A (001) film of LiAg2 (about 14 Å thick ({0001} on the underlying hexagonal axes), with Cu for the outermost Ag) was studied in GGA-PBEsol, where its average nearest-neighbor distance equals 2.686 Å, its distance between the outermost atomic planes equals 11.61 Å and its nearest-neighbor distance between a substituted site and the rest of the film equals 2.613 Å.